Computed values

At the r2SCAN+rVV10 level, Mo2SSe2Te (space group No. 156) (ε_biax = +3% in the (0001) plane, all other strains zero) (remark: doubtful: the gap is so narrow that the bands may be crossed or inverted) shows a computed Eg^dir of 0.440 eV.
At the HSE06 hybrid DFT level, CaZrSiGeO7 (space group P1) (-2.4% biaxial strain in the (001) plane, other dimensions held) shows a computed Eg^dir of 6.716 eV and a direction-averaged in-plane stress σip (positive for tension) of -7.976 GPa.
According to M06-HF, monoclinic SrBiO3 (-1.5% (010) biaxial strain) has a computed Eg^dir of 7.673 eV and a median ħω of optical transitions of 13.11 eV.
According to DFT-LDA, C5H5NTe3 (space group No. 2) (-1.2% (001) biaxial strain) has a computed Eg^dir of 0.337 eV.
At the DD-r2SCANH level, Be2Si2NAs3 (space group No. 5) shows a computed Eg^dir of 1.594 eV and a median ħω of optical transitions of 5.425 eV.
At the LDA (VWN) level, AuCl3 (space group No. 14) shows a computed Eg^dir of 1.184 eV.
At the HSE06 hybrid DFT level, NaLiV2Se3S (space group No. 12) (-1.5% (001) biaxial strain) shows a computed Eg^dir of 0.794 eV, a harmonic mean of the directional hole effective masses of 1.116 m0, a total energy per atom referenced to zero strain of 3.991 meV per atom and a direction-averaged in-plane stress σip (positive for tension) of -2.588 GPa.
According to HSE06+D3, GeBr4 (space group No. 15) has a computed Eg^dir of 4.455 eV.
According to sX-LDA, CO2 (space group No. 136) (external pressure of 2 GPa) has a computed Eg^dir of 8.612 eV and a harmonic mean of the directional hole effective masses of 2.468 m0.
According to PBE0, Ag2SiSeTe2 (space group No. 36) (+1.6% (100) biaxial strain) has a computed Eg^dir of 1.967 eV.
According to HSE06 hybrid DFT, CdZn4S2Te3 (space group No. 8) has a computed Eg^dir of 1.869 eV.
According to GLLB-SC, Ba2ZnO3 (space group No. 71) (under uniaxial strain of +2% in the [100] direction) has a computed Eg^dir of 2.952 eV.